DFT results

SiI4 (space group Pa-3); optB88-vdW; formation energy -0.3 eV/atom; vs measured: formation enthalpy -189.5 kJ/mol (298 K)
osbornite (TiN); r2SCAN; formation energy -1.9 eV/atom; vs measured: formation enthalpy -337.6 kJ/mol, or -1.749 eV/atom (osbornite, 298 K)